Simulation summary

We ran r2SCAN meta-GGA on the (100) surface plane of monoclinic Sr₂Ru₂Ge₂N (C2/m, monoclinic) (half a plane of N termination above Sr) and found that its surface relaxation Δz of the outer N atoms (relative to the slab center, outward positive) is -0.52 Å.
We ran r2SCAN+rVV10 on the (100) surface plane of orthorhombic BiCuS₂ (Pnma, orthorhombic) (S termination above S and Bi₂Cu₂) and found that its surface relaxation Δz of the outer S atoms (relative to the slab center, outward positive) is 0.16 Å.
We ran r2SCAN meta-GGA on the (101̄0) surface plane of hexagonal Y₃Zr₃CuTe₂ (P6̄2m, hexagonal) (Y termination above Te) and found that its surface relaxation Δz of the outer Y atoms (relative to the slab center, outward positive) is -0.18 Å.
When the (101) surface plane of orthorhombic CsCu₅Se₃ (Pmma, orthorhombic) (Cu termination above Se) is calculated with r2SCAN meta-GGA, the surface relaxation Δz of the outer Cu atoms (relative to the slab center, outward positive) is -0.52 Å.
We ran r2SCAN meta-GGA on the (01-1) surface of Y4Zr3O12 (P-1) (ending in 2 O over O) and found that its surface relaxation Δz of the outer O atoms (relative to the slab center, outward positive) is -0.05 Å.
We ran r2SCAN meta-GGA on the (103) surface plane of orthorhombic LaGe₅ (Immm, orthorhombic) (LaGe₅ termination above LaGe₅) and found that its surface relaxation Δz of the outer La atoms (relative to the slab center, outward positive) is -0.16 Å.
We ran r2SCAN meta-GGA on the (101̄0) surface plane of hexagonal Ga(IO₃)₃ (P6₃, hexagonal) (O termination above O, I and O) and found that its surface relaxation Δz of the outer O atoms (relative to the slab center, outward positive) is 0.31 Å.
We ran r2SCAN meta-GGA on the (101̄0) surface plane of hexagonal Ba₅Ru₂O₁₀ (P6₃/mmc, hexagonal) (half a plane of Ba₄O₂ termination above 2 O) and found that its surface relaxation Δz of the outer O atoms (relative to the slab center, outward positive) is -0.93 Å and its surface relaxation Δz of the outer Ba atoms (relative to the slab center, outward positive) is -0.19 Å.